First-principles data

At the hybrid DFT (HSE06) level, Mn on Ga's site next to a vacancy of Ga in wurtzite GaN (space group P63mc) (net spin 2 μB at charge -1 and 3 μB at charge -2) (remark: the spin is unsure; may be a broken-symmetry spin state; the carrier changes its orbital on the way; such barriers missed their lab check, and real ones can be far lower) shows a Marcus barrier height for electron trapping at the defect with charge -1 of 0.27 eV and a nonradiative hole capture barrier in the Marcus approximation, charge state -2 before capture of 0.64 eV.
At the hybrid DFT (HSE06) level, Zr_{Si} in α-quartz silicon dioxide (N↑ − N↓ equivalent to 0 μB at q = 0 and 1 μB at q = -1) (remark: the same atoms are lower as another defect; from an extrapolated curve; such barriers missed their lab check, and real ones can be far lower) shows a Marcus barrier height for electron trapping at the defect with charge 0 of 0.26 eV.